1. Ba₂Te₃ (No. 2), holes: r²SCAN + SOC (remark: The undoped crystal's own electrons and holes change the coefficient by 10 μV/K or more up to 10¹⁸ per cm³ at 900 K, and the second set's often at heavier doping and lower temperature too. Those values hang on the gap, and on giving electrons and holes the same relaxation time. r2SCAN usually makes a gap too narrow. HSE06 gives these bands a gap of 1.41 eV) 600 K Seebeck coefficient when doped to 1e+18 carriers per cubic centimeter 684 μV/K, 600 K Seebeck coefficient when doped to 1e+19 carriers per cubic centimeter 486 μV/K, 600 K Seebeck coefficient when doped to 1e+20 carriers per cubic centimeter 291 μV/K, 600 K Seebeck coefficient when doped to 1e+21 carriers per cubic centimeter 116 μV/K
2. HgZnTe2 (I-42d): r²SCAN+rVV10 and r²SCAN ⟨ε∞⟩ 10.34
3. Ge₂LaRh (No. 63): r2SCAN average linear thermal expansion coefficient at 100 K 7.3 10⁻⁶/K, average linear thermal expansion coefficient at 200 K 9.5 10⁻⁶/K, average linear thermal expansion coefficient at room temperature 10.0 10⁻⁶/K, average linear thermal expansion coefficient at 400 K 10.2 10⁻⁶/K, average linear thermal expansion coefficient at 500 K 10.4 10⁻⁶/K, average linear thermal expansion coefficient at 700 K 10.5 10⁻⁶/K
4. cubic thorium pyrophosphate, electrons: r²SCAN + SOC (remark: The electrons are so heavy that they may hop rather than move in bands, which the calculation assumes) 300 K Seebeck coefficient when doped to 1e+18 carriers per cubic centimeter -812 μV/K, 300 K Seebeck coefficient when doped to 1e+19 carriers per cubic centimeter -614 μV/K, 300 K Seebeck coefficient when doped to 1e+20 carriers per cubic centimeter -415 μV/K, 300 K Seebeck coefficient when doped to 1e+21 carriers per cubic centimeter -210 μV/K
5. scandium(III) telluride (No. 11): r²SCAN + SOC (remark: The undoped crystal's own electrons and holes change the coefficient by 10 μV/K or more up to 10¹⁸ per cm³ at 300 K, up to 10¹⁹ at 600 K and up to 10²⁰ at 900 K, and the second set's often at heavier doping and lower temperature too. Those values hang on the gap, and on giving electrons and holes the same relaxation time. r2SCAN usually makes a gap too narrow. HSE06 gives these bands a gap of 0.56 eV) Seebeck coefficient at zero doping and T = 300 K 117 μV/K, Seebeck coefficient at zero doping and T = 600 K 60 μV/K, Seebeck coefficient at zero doping and T = 900 K 49 μV/K
6. Ca₂MgMoO₆ (No. 14): r2SCAN (remark: without LO-TO splitting) highest-frequency Γ mode without LO–TO splitting 801 cm-1
7. AgAuF₆ (No. 149): r2SCAN (remark: signs depend on the cell's orientation) piezoelectric constant e14 0.14 C/m², piezoelectric constant e22 -0.08 C/m²
8. RbSb₂ (No. 12), holes: HSE06 + SOC max. power factor/τ (T = 300 K) 3.6 ×10¹⁰ W/(m K² s), max. power factor/τ (T = 600 K) 9.7 ×10¹⁰ W/(m K² s), max. power factor/τ (T = 900 K) 16 ×10¹⁰ W/(m K² s)
9. CaNb₂O₁₁P₂ (No. 15), for T = 600 K: r2SCAN 100 × F_cubic/F_harmonic at classical thermal displacements 19, four-phonon share of heat-carrying phonon scattering in per cent 23, coherences' conductivity κC as a percentage of total lattice thermal conductivity 49
10. CaCu₂S₂ (No. 164), holes: r²SCAN + SOC max. power factor/τ (T = 300 K) 15 ×10¹⁰ W/(m K² s), max. power factor/τ (T = 600 K) 41 ×10¹⁰ W/(m K² s), max. power factor/τ (T = 900 K) 63 ×10¹⁰ W/(m K² s)
11. praseodymium oxysulfide (No. 164): r2SCAN Frohlich constant for electrons 1.68, electron polaron stabilization energy 95 meV, electron polaron mass 0.90 m0, dimensionless Fröhlich hole–phonon coupling constant 2.51, hole-polaron binding energy Eb 143 meV, hole polaron effective mass 2.7 m0
12. BiO₆PdSb (No. 149): r2SCAN highest infrared-active longitudinal optical mode frequency 649 cm-1
13. HgO₂Sr (No. 166), for T = 300 K: r2SCAN 100 × F_cubic/F_harmonic at classical thermal displacements 20, four-phonon share of heat-carrying phonon scattering in per cent 9, coherences' conductivity κC as a percentage of total lattice thermal conductivity 1
14. Na3AuO2 (P42/mnm): r2SCAN Frohlich constant for electrons 4.57, electron polaron stabilization energy 162 meV, electron polaron mass 4.7 m0, dimensionless Fröhlich hole–phonon coupling constant 7.81, average longitudinal optical (LO) phonon energy 33 meV
15. BaS₃Sn₂ (No. 11): r²SCAN + SOC intrinsic electrical conductivity divided by the relaxation time at 900 K 0.00045 ×10¹⁸ per Ω m s
16. BaO₈S₂V (No. 148): r²SCAN+U (remark: without LO-TO splitting) highest-frequency Γ mode without LO–TO splitting 1162 cm-1